Simulation summary

PBEsol gives Mo2 S5 Se1 Ti1 [#8] (remark: doubtful: it includes the strain energy of another functional's geometry) a formation energy of -0.92 eV/atom.
PBEsol predicts that Rh7 W1 [#225] has a formation energy of -0.12 eV/atom.
PET-OMAD-S (machine-learned potential) gives Br5 Cl1 In2 Tl2 [#1] a formation energy of -0.90 eV/atom.
RPA@r2SCAN gives In1 K1 O2 [#194] a formation energy of -1.85 eV/atom.
LDA gives Ga2 In1 Sb2 [#164] a formation energy of 0.03 eV/atom.
r2SCAN gives Cd4 Hg1 S1 Se4 [#44] a formation energy of -0.66 eV/atom.
HSE06 gives S1 Se2 Zn3 [#119] a formation energy of -0.90 eV/atom.
HSE06 gives Cd1 S3 Te2 Zn4 [#44] a formation energy of -0.75 eV/atom.